[HSE06] W on the Mo sublattice in 2D Janus MoSSe (2H, free-standing monolayer) (remark: not checked against measurements): neutral formation energy from bcc W and bcc Mo = 0.25 eV